Task: estimate the harmonic transition-state theory on rev-vdW-DF2 result for the reaction CH2* + O* → CH* + OH* on Ir(100) (remark: this method missed its lab check on barriers; a lower minimum lies just before the saddle).
Answer: log10 of the forward rate constant in s⁻¹ (200 °C, per site at unit coverages) 8.3, log10 of the forward rate constant in s⁻¹ (300 °C, per site at unit coverages) 9.1 and log10 of the forward rate constant in s⁻¹ (400 °C, per site at unit coverages) 9.6

Task: estimate the harmonic transition-state theory on rev-vdW-DF2 result for HCOOH* dissociation to COOH* + H* on PF3/Rh(111) with 3.0 PF3 species/nm² (slab cell with a surface area of 1.01 nm²) (remark: this method missed its lab check on clean surfaces' barriers).
Answer: log10 of the forward rate constant in s⁻¹ (200 °C) 8.5, log10 of the forward rate constant in s⁻¹ (300 °C) 9.2, log10 of the forward rate constant in s⁻¹ (400 °C) 9.7 and log10 of the backward rate constant in s⁻¹ (300 °C, per site at unit coverages) 3.8

Task: estimate the harmonic transition-state theory on r2SCAN+rVV10//rev-vdW-DF2 result for the reaction MoO2F2* → MoOF2* + O* on Mo(110) precovered with 10.7 O per nm² (1.12 nm² cell) (remark: the same calculation in rev-vdW-DF2 missed its lab check on clean surfaces' barriers; the layer rearranges into a higher form than its reference, and a lower one may exist; the layer has a lower arrangement that the search missed; the barrier may be far too high, as the path may not begin at the reactant's lowest pose).
Answer: log10 of the forward rate constant in s⁻¹ (200 °C) 2.7, log10 of the forward rate constant in s⁻¹ (300 °C) 4.4 and log10 of the forward rate constant in s⁻¹ (400 °C) 5.7

Q: What does harmonic transition-state theory on optB88-vdW//rev-vdW-DF2 give for the reaction RuF5* + Al* → RuF4* + AlF* on Ru(0001) precovered with 13.8 Al per nm² (1.02 nm² cell) (remark: the same calculation in rev-vdW-DF2 missed its lab check on clean surfaces' barriers; an adsorbed state may be short-lived; it may split as it lands; the surface itself rearranges; the barrier may be too high, as the path starts above the reactants' lowest state; may be too fast, as any rise to the separated fragments isn't counted; further bonds break past the saddle)?
A: The log10 of the forward rate constant in s⁻¹ (200 °C, per site at unit coverages) is 1.6, the log10 of the forward rate constant in s⁻¹ (300 °C, per site at unit coverages) is 3.7 and the log10 of the forward rate constant in s⁻¹ (400 °C, per site at unit coverages) is 5.1.

Q: What does harmonic transition-state theory on optB88-vdW//rev-vdW-DF2 give for the reaction Co(tmeda)Cl2* → Co(CH3N(CH3)CH2CHN(CH3)CH3)Cl2* + H* on Si-terminated CoSi2(111) (tmeda: tetramethylethylenediamine) (remark: the same calculation in rev-vdW-DF2 missed its lab check on barriers; the barrier may be far too high, as the path may not begin at the reactant's lowest pose; only an estimate, as no saddle converged)?
A: The log10 of the forward rate constant in s⁻¹ (200 °C) is 4.1, the log10 of the forward rate constant in s⁻¹ (300 °C) is 5.6, the log10 of the forward rate constant in s⁻¹ (400 °C) is 6.7 and the log10 of the reaction probability per collision from the gas (300 °C) is 0.0.